Calculated properties

monoclinic Mo4Fe4GeSi3 (space group Pm)
functional: r2SCAN
crystal density: 7.96 g/cc
energy above the convex hull of competing phases: 50 meV per atom
cohesive energy: 5.15 eV per atom
electronic density of states at the Fermi level N(E_F): 0.52 per eV per atom

orthorhombic MgZnNiPtS4 (space group Pmm2)
functional: r2SCAN+rVV10
total magnetic moment per atom: 0.00 Bohr magnetons per atom

orthorhombic Ti2RuO (space group Cmcm)
functional: r2SCAN
calculated E_g: 0.00 eV

hexagonal CoPt3 (space group P-6m2)
functional: r2SCAN
enthalpy of formation: -0.06 eV per atom

monoclinic Cu2Mo2O5 (space group C2/m)
functional: r2SCAN
crystal density: 6.46 g/cc
energy above the convex hull of competing phases: 217 meV per atom
cohesive energy: 5.12 eV per atom
electronic density of states at the Fermi level N(E_F): 0.27 per eV per atom

trigonal CaMg2N2 (space group P-3m1)
functional: r2SCAN
cell volume per atom: 13.1 Å^3/atom

tetragonal BaCo2NbN3 (space group P-4m2)
functional: r2SCAN
enthalpy of formation: -0.61 eV per atom

orthorhombic CaY2TiO6 (space group Cmcm)
functional: r2SCAN
enthalpy of formation: -3.51 eV per atom

orthorhombic Sr5P2O2 (space group Pbcm)
functional: r2SCAN
cell volume per atom: 24.8 Å^3/atom

trigonal RhO2 (space group P-3m1)
functional: r2SCAN
cell volume per atom: 11.7 Å^3/atom

orthorhombic NiSi2S5 (space group Cmcm)
functional: r2SCAN+rVV10
maximum local magnetic moment: 1.41 μ_B
μ_0M_s: 0.00 T
E(lowest non-FM order) − E(FM): -8 meV per magnetic atom

trigonal Ba2PtSiO6 (space group P-3m1)
functional: r2SCAN
cell volume per atom: 14.3 Å^3/atom

trigonal CaScIO6 (space group P-31c)
functional: HSE06
calculated E_g: 4.76 eV

cubic Na4Ba8IBr3O24 (space group Pm-3m)
functional: r2SCAN
crystal density: 5.78 g/cc
energy above the convex hull of competing phases: 46 meV per atom
cohesive energy: 4.02 eV per atom

rhombohedral AcTlPo2 (space group R-3m)
functional: HSE06
calculated E_g: 1.53 eV

rhombohedral Sc7Si3 (space group R-3)
functional: r2SCAN
remark: the magnetic order is undecided
total magnetic moment per atom: 0.00 Bohr magnetons per atom